[r2SCAN meta-GGA] hexagonal Tb8CoGa3 (space group P6_3mc, No. 186) (remark: 4f levels left out): computed Eg = 0.08 eV
[r2SCAN meta-GGA] tetragonal ScHfFe2 (space group P4/mmm, No. 123): computed Eg = 0.00 eV
[HSE06 hybrid DFT] monoclinic Rb3K2InBr6 (space group C2/m, No. 12): computed Eg = 3.97 eV
[HSE06 hybrid DFT] Sr3Ni6As2P4 (space group Immm): computed Eg = 0.00 eV
[r²SCAN+rVV10] triclinic Li2CaIrCl8 (space group P-1, No. 2): computed Eg = 0.46 eV
[r²SCAN+U] tetragonal KSrNpO4 (space group I4mm, No. 107): computed Eg = 1.97 eV
[HSE06 hybrid DFT] tetragonal CaIr2GaP (space group P4/nmm, No. 129): computed Eg = 0.00 eV
[HSE06 hybrid DFT] orthorhombic SnO (space group Pmn2_1, No. 31): computed Eg = 2.08 eV [experiment: SnO (P4/nmm): band gap 0.7 eV]